Simulation summary

[DFT-PBEsol] Li2V2O3Te3 (space group R3), on the lattice of Li2Nb2O3Te3: average distance from each atom to its closest neighbor = 2.238 angstrom, mean bond length between the V site and its 3 nearest neighbours = 1.870 angstrom
[DFT-PBE] PtPd2NiGe4 (space group Pm), -4.5% equibiaxial strain in (001), other strain components zero: average distance from each atom to its closest neighbor = 2.412 angstrom, shortest Pd–neighbor distance in the first coordination shell = 2.386 angstrom, longest center-to-vertex distance in the Pd coordination polyhedron = 2.919 angstrom
[DFT-PBE] V6AlSb (space group Pm-3), +3% equibiaxial strain in (111), other strain components zero: average distance from each atom to its closest neighbor = 2.474 angstrom, shortest Al–neighbor distance in the first coordination shell = 2.744 angstrom, longest center-to-vertex distance in the Al coordination polyhedron = 2.769 angstrom
[DFT-PBE] TaVCSi (space group R3m), +2.25% equibiaxial strain in (0001), other strain components zero: average distance from each atom to its closest neighbor = 2.260 angstrom, shortest Si–neighbor distance in the first coordination shell = 2.727 angstrom, longest center-to-vertex distance in the Si coordination polyhedron = 3.109 angstrom
[DFT (LDA)] Ti3V2CN4 (space group R-3m), +2.4% uniaxial strain along [11-20], other dimensions held: average distance from each atom to its closest neighbor = 2.063 angstrom, shortest C–neighbor distance in the first coordination shell = 2.032 angstrom, longest center-to-vertex distance in the C coordination polyhedron = 2.048 angstrom
[DFT-PBE] Li7AgO4 (space group P-43m), on the lattice of NaLi7O4: average distance from each atom to its closest neighbor = 2.017 angstrom, mean bond length between the Ag site and its 10 nearest neighbours = 2.332 angstrom
[DFT-r2SCAN] HfTaC2 (space group Pm), +1.5% shear strain between [001] and [010]: average distance from each atom to its closest neighbor = 2.248 angstrom, shortest Hf–neighbor distance in the first coordination shell = 2.272 angstrom, longest center-to-vertex distance in the Hf coordination polyhedron = 2.321 angstrom
[DFT-PBEsol] BaCaSb4O12 (space group P-31m), +1.6% biaxial strain in the (0001) plane, other dimensions held: average distance from each atom to its closest neighbor = 2.083 angstrom, shortest Sb–neighbor distance in the first coordination shell = 2.014 angstrom, longest center-to-vertex distance in the Sb coordination polyhedron = 2.030 angstrom
[DFT-PBEsol] L10 NiFe (space group P4/mmm), +1.6% uniaxial strain along [001], other dimensions held: average distance from each atom to its closest neighbor = 2.467 angstrom, shortest Fe–neighbor distance in the first coordination shell = 2.467 angstrom, longest center-to-vertex distance in the Fe coordination polyhedron = 2.503 angstrom
[DFT-r2SCAN] Au4AgIn2Sn (space group Pmm2), uniaxial strain ∥ [100]: -2.25%, transverse dimensions constant: average distance from each atom to its closest neighbor = 2.796 angstrom, shortest Ag–neighbor distance in the first coordination shell = 2.831 angstrom, longest center-to-vertex distance in the Ag coordination polyhedron = 3.020 angstrom
[DFT-PBE] bcc In, uniaxial strain ∥ [111]: +2%, transverse dimensions constant: average distance from each atom to its closest neighbor = 3.293 angstrom, shortest In–neighbor distance in the first coordination shell = 3.293 angstrom, longest center-to-vertex distance in the In coordination polyhedron = 3.352 angstrom
[DFT-PBEsol] MnFe2Ni5 (space group C222), +3% equibiaxial strain in (001), other strain components zero: average distance from each atom to its closest neighbor = 2.458 angstrom, shortest Mn–neighbor distance in the first coordination shell = 2.478 angstrom, longest center-to-vertex distance in the Mn coordination polyhedron = 2.603 angstrom
[DFT-PBEsol] Cu2ZnSnS4 (space group I-42m), +0.75% shear strain between [110] and [001]: average distance from each atom to its closest neighbor = 2.304 angstrom, shortest Sn–neighbor distance in the first coordination shell = 2.442 angstrom, longest center-to-vertex distance in the Sn coordination polyhedron = 2.445 angstrom
[DFT-r2SCAN] In6Se5S, sheet, +1% biaxial strain in its plane: average distance from each atom to its closest neighbor = 2.631 angstrom, geometric thickness (center to center of the outermost atoms) = 5.336 angstrom, shortest S–neighbor distance in the first coordination shell = 2.547 angstrom, longest center-to-vertex distance in the S coordination polyhedron = 2.561 angstrom
[DFT-PBE] GeS (space group Fm-3m), keeping the GeSe lattice: average distance from each atom to its closest neighbor = 2.830 angstrom, mean bond length between the S site and its 6 nearest neighbours = 2.830 angstrom
[DFT-PBE] LiMnO2 (space group P-1), -4.5% equibiaxial strain in (001), other strain components zero: average distance from each atom to its closest neighbor = 1.916 angstrom, shortest Li–neighbor distance in the first coordination shell = 1.998 angstrom, longest center-to-vertex distance in the Li coordination polyhedron = 2.239 angstrom
[DFT-r2SCAN] SnSSe, freestanding sheet, uniaxial ε = -2.4% along the shortest lattice translation: average distance from each atom to its closest neighbor = 2.610 angstrom, geometric thickness (center to center of the outermost atoms) = 3.059 angstrom, shortest S–neighbor distance in the first coordination shell = 2.579 angstrom, longest center-to-vertex distance in the S coordination polyhedron = 2.621 angstrom, in-plane lateral strain = 0.586 %
[DFT-PBEsol] orthorhombic perovskite RbNbO3, -1.2% uniaxial deformation along [001] (remark: doubtful): average distance from each atom to its closest neighbor = 2.082 angstrom, shortest O–neighbor distance in the first coordination shell = 1.875 angstrom
[DFT-PBEsol] 4H-SiC (space group P6_3mc), +2% equibiaxial strain in (11-20), other strain components zero: average distance from each atom to its closest neighbor = 1.904 angstrom, shortest Si–neighbor distance in the first coordination shell = 1.903 angstrom, longest center-to-vertex distance in the Si coordination polyhedron = 1.930 angstrom
[DFT-PBE] zincblende ZnTe, +3.6% equibiaxial strain in (001), other strain components zero: average distance from each atom to its closest neighbor = 2.741 angstrom, shortest Te–neighbor distance in the first coordination shell = 2.741 angstrom, longest center-to-vertex distance in the Te coordination polyhedron = 2.741 angstrom
[DFT-PBE] TaTiN (space group P4/nmm), +1% equibiaxial strain in (100), other strain components zero: average distance from each atom to its closest neighbor = 2.228 angstrom, shortest Ti–neighbor distance in the first coordination shell = 2.262 angstrom, longest center-to-vertex distance in the Ti coordination polyhedron = 2.262 angstrom
[DFT-r2SCAN] Zr6C5 (space group C2/m) (remark: doubtful): average distance from each atom to its closest neighbor = 2.273 angstrom, b lattice parameter = 10.01 angstrom
[DFT-PBE] Ta2ZnSn (space group Pmmm), +1.6% biaxial strain in the (001) plane, other dimensions held: average distance from each atom to its closest neighbor = 2.836 angstrom, shortest Ta–neighbor distance in the first coordination shell = 2.789 angstrom, longest center-to-vertex distance in the Ta coordination polyhedron = 3.040 angstrom
[DFT-PBEsol] B2 TiZn (space group Pm-3m), +1.6% biaxial strain in the (001) plane, other dimensions held: average distance from each atom to its closest neighbor = 2.713 angstrom, shortest Zn–neighbor distance in the first coordination shell = 2.713 angstrom, longest center-to-vertex distance in the Zn coordination polyhedron = 2.713 angstrom